First-principles data

1. O3 on O-precovered Ir(111) (quarter monolayer, fcc hollows, 2×2 periodicity), coverage 0.98 per nm², reacted: split into O2 (on Ir) and O (on Ir), 1 O-O bond opened: rev-vdW-DF2 (remark: not checked against measurements; other products may be lower) E_ads for reactive adsorption from the gas phase (negative if exothermic) -4.08 eV
2. ClF3 adsorbed on Si(100)-(2×1), with one H on each dimer atom, coverage 0.85 per nm², reacted: split into Cl (on Si) and 3 × F (on Si), 3 Cl-F bonds opened: rev-vdW-DF2//r2SCAN+rVV10 (remark: not checked against measurements; other products may be lower) E_ads for reactive adsorption from the gas phase (negative if exothermic) -10.29 eV
3. O adatom on NH2/H-terminated GaN(10-10) (one NH2 per top Ga, one H per top N), coverage 1.01 per nm², reacted: NOH2 (with NH2 from the surface, on Ga): HSE06-D3//r2SCAN+rVV10 (remark: not checked against measurements; other products may be lower) E_ads for reactive adsorption from the gas phase (negative if exothermic) -3.18 eV
4. hexafluorobutadiene adsorbed on amorphous SiO2 with 4.1 Si-CH3 per nm², coverage 0.69 per nm², reacted: split into C5H3F5 (with CH3 from the surface, unbound) and F (on Si), 1 C-F bond opened and 1 C-C bond formed: r2SCAN+rVV10 (remark: not checked against measurements; one small patch, and a learned potential made the glass; other products may be lower) E_ads for reactive adsorption from the gas phase (negative if exothermic) -3.21 eV
5. SiCl4 adsorbed on bare β-Ga2O3(010), coverage 0.73 per nm², reacted: split into SiCl2 (on O) and 2 × Cl (on Ga), 2 Si-Cl bonds opened: ωB97M-V//r2SCAN+rVV10 (remark: not checked against measurements; the surface is metastable, as it has a lower form; other products may be lower) E_ads for reactive adsorption from the gas phase (negative if exothermic) -5.36 eV
6. H2O on the clean bixbyite Y2O3(111) surface, coverage 0.52 per nm², reacted: split into OH (on Y) and H (on O), 1 O-H bond opened: r2SCAN+rVV10 (remark: other products may be lower) E_ads for reactive adsorption from the gas phase (negative if exothermic) -2.46 eV
7. adsorption structure of WF6 on bare, non-hydroxylated α-Al2O3(0001), coverage 0.73 per nm², reacted: split into WF4 (on Al and O) and 2 × F (on Al), 2 W-F bonds opened: ωB97M-V//r2SCAN+rVV10 (remark: not checked against measurements; other products may be lower) E_ads for reactive adsorption from the gas phase (negative if exothermic) -3.76 eV
8. HBr/β-Mo2N(001) (clean surface), coverage 0.69 per nm², reacted: split into Br (on Mo) and H (on Mo), 1 Br-H bond opened: r2SCAN+rVV10 (remark: this method missed its lab check; the surface is metastable, as it has a lower form; other products may be lower) E_ads for reactive adsorption from the gas phase (negative if exothermic) -3.00 eV
9. iPrOH adsorbed on bare AlN(10-10), coverage 1.08 per nm², reacted: split into C3H7O (on Al) and H (on N), 1 O-H bond opened: HSE06-D3//r2SCAN+rVV10 (remark: not checked against measurements; other products may be lower) E_ads for reactive adsorption from the gas phase (negative if exothermic) -3.37 eV
10. NF3/wurtzite ZnO(10-10) adsorption system, fluorinated surface with 11.9 fluorine atoms/nm², coverage 0.75 per nm², reacted: split into NO (with O from the surface, unbound) and 3 × F (on Zn), 3 F-N bonds opened: ωB97M-V//r2SCAN+rVV10 (remark: not checked against measurements; the surface is metastable, as it has a lower form; other products may be lower) E_ads for reactive adsorption from the gas phase (negative if exothermic) -4.52 eV
11. EtSH adsorbed on bare θ-TaN(0001), ending in Ta, coverage 1.12 per nm², reacted: split into C2H5 (on Ta), S (on Ta) and H (on Ta), 1 S-C and 1 S-H bonds opened: rev-vdW-DF2 (remark: the same calculation in r2SCAN+rVV10 missed its lab check; the surface is metastable, as it has a lower form; other products may be lower) E_ads for reactive adsorption from the gas phase (negative if exothermic) -6.11 eV
12. SiH3(NMe2) adsorbed on bare Pd(111), coverage 0.95 per nm², reacted: split into SiC2H7N (on Pd) and 2 × H (on Pd), 2 Si-H bonds opened: vdW-DF2 (remark: the same calculation in r2SCAN+rVV10 missed its lab check) E_ads for reactive adsorption from the gas phase (negative if exothermic) -2.00 eV
13. SF4/Ru(0001), clean surface, coverage 0.99 per nm², reacted: split into SF3 (on Ru) and F (on Ru), 1 S-F bond opened: rev-vdW-DF2 (remark: the same calculation in r2SCAN+rVV10 missed its lab check; other products may be lower) E_ads for reactive adsorption from the gas phase (negative if exothermic) -1.88 eV
14. N2O/Co(0001), clean surface, coverage 1.19 per nm², reacted: split into N2 (on Co) and O (on Co), 1 N-O bond opened: vdW-DF2 (remark: the same calculation in r2SCAN+rVV10 missed its lab check; other products may be lower) E_ads for reactive adsorption from the gas phase (negative if exothermic) -3.58 eV
15. H2O2 adsorbate on a bare m-HfO2(-111) slab, coverage 0.76 per nm², reacted: split into O2H (on Hf) and H (on O), 1 O-H bond opened: ωB97M-V//r2SCAN+rVV10 (remark: other products may be lower) E_ads for reactive adsorption from the gas phase (negative if exothermic) -2.29 eV
16. O3 on amorphous Si2N2O with 1.7 NH2/nm², 3.4 OH/nm² and 3.4 NH/nm², coverage 0.85 per nm², reacted: split into O2 (on Si) and NOH2 (with NH2 from the surface, unbound), 1 O-O bond opened: RPBE-D3//r2SCAN+rVV10 (remark: not checked against measurements; one small patch, and a learned potential made the glass; the surface is metastable, as it has a lower form; other products may be lower) E_ads for reactive adsorption from the gas phase (negative if exothermic) -1.41 eV